First-principles data

[PET-OMAD-S (machine-learned potential)] MoWO6 in Fm-3m, 1 + 1 superlattice: shear modulus (Hill average) = 118.5 GPa, Young's modulus (Hill average) = 302.2 GPa, Poisson's ratio (Hill average) = 0.275, longitudinal speed of sound in a polycrystal = 8.190 km/s, transverse speed of sound in a polycrystal = 4.564 km/s, elastic Debye temperature = 632.2 K
[PET-MAD-S 1.6+D3(BJ) (machine-learned potential)] Mo2TeSSe2 in R3m, 1 + 1 superlattice: shear modulus (Hill average) = 27.45 GPa, Young's modulus (Hill average) = 67.32 GPa, elastic constant C11 = 159.4 GPa, elastic constant C12 = 25.87 GPa, elastic constant C13 = 8.77 GPa, elastic constant C33 = 41.47 GPa